Q: What does r²SCAN give for pachnolite (NaCaAlF6·H2O)?
A: The nearest-neighbour bond length d(O–H) is 0.97 Å, the nearest-neighbour bond length d(H–F) is 1.73 Å, the nearest-neighbour bond length d(Al–F) is 1.79 Å, the nearest-neighbour bond length d(Ca–F) is 2.30 Å and the nearest-neighbour bond length d(Na–F) is 2.32 Å.

Task: estimate the r²SCAN result for Ni2Ru2Ir5 [P-1].
Answer: mean interband ε″ (800–2500 nm) 120

Task: estimate the r2SCAN+rVV10 result for Rb3La2NpSe6 [C2/m].
Answer: electron effective mass 0.58 m₀

Q: What does r²SCAN give for Ba2Cu3O4Br2 [I4/mmm]?
A: The elastic modulus c11 is 165 GPa, the elastic modulus c12 is 72.9 GPa, the elastic modulus c13 is 29.0 GPa, the elastic modulus c33 is 43.1 GPa, the elastic modulus c44 is 14.8 GPa and the elastic modulus c66 is 32.3 GPa.

Q: What does r²SCAN give for Cu2AuAl [P4/mmm]?
A: The real permittivity ε′ at 633 nm is -6.2 and the ε2 at 633 nm is 8.2.

Task: estimate the r2SCAN + spin-orbit coupling result for Sr3Cr2MoO9 [P-3m1].
Answer: magnetocrystalline anisotropy energy per unit volume 0.035 MJ/m³ and magnetocrystalline anisotropy energy 0.019 meV per magnetic atom

Task: estimate the r²SCAN result for Ca3Zr2SnN6 [C2/m].
Answer: volume 13 Å^3/atom

Q: What does r²SCAN give for L12 VIr3?
A: The L* value is 85, the a* (CIELAB colour) is 1, the CIELAB b* is -4 and the CIELAB chroma is 4.

Task: estimate the r²SCAN result for LaYPd2In4 [Amm2].
Answer: real permittivity ε′ at 633 nm -0.11 and ε2 at 633 nm 22

Task: estimate the r2SCAN+rVV10 result for Eu2SeBr2 [P-3m1].
Answer: Bader partial charge averaged over Eu sites 1.49 e, Bader partial charge averaged over Se sites -1.45 e and Bader partial charge averaged over Br sites -0.76 e

Task: estimate the r2SCAN+rVV10 result for BiCdSe2Cl [C2/m].
Answer: Bader partial charge averaged over Bi sites 1.21 e, Bader partial charge averaged over Cd sites 0.99 e, Bader partial charge averaged over Se sites -0.75 e and Bader partial charge averaged over Cl sites -0.70 e

Q: What does r²SCAN give for La2YGa [Cmcm]?
A: The G is 19.1 GPa, the Young's modulus is 48.0 GPa, the negative ratio of transverse to axial strain is 0.26, the ρ_calc is 5.63 g/cm^3, the hydrostatic bulk modulus is 32.1 GPa and the elastic anisotropy (universal index) is 1.1.

Task: estimate the r2SCAN+rVV10 result for Ba2Zn [I4/mmm].
Answer: volume 42 Å^3/atom

Q: What does r2SCAN+rVV10 give for Cs2MgNp2S6 [C2/m]?
A: The formation energy from the elements is -1.8 eV atom⁻¹.

Task: estimate the r²SCAN result for CsLiAc2O4 [Cmcm].
Answer: Cs 5p orbital occupancy per atom 5.9, VBM-referenced center of mass of the occupied Cs 5p partial DOS -7.76 eV, Ac 6d orbital occupancy per atom 1.2, VBM-referenced center of mass of the occupied Ac 6d partial DOS -1.65 eV, Ac 5f orbital occupancy per atom 0.5 and VBM-referenced center of mass of the occupied Ac 5f partial DOS -1.16 eV

Task: estimate the r²SCAN result for Sr3YbRhO6 [R-3c].
Answer: electron effective mass 43.00 m₀